{"compound": "clean InSb (110) facet", "system": "reaction PH2C(CH3)3(g) → PHC(CH3)3* + H* (dissociative adsorption; PHC(CH3)3 goes to the In atom and H to the Sb atom) at two bonded surface atoms (bare In and bare Sb), 1.80 nm² surface cell", "method": "r²SCAN+rVV10", "r(P-In), bond formed, in the product geometry [angstrom]": 2.54, "r(H-Sb), bond formed, in the product geometry [angstrom]": 1.71}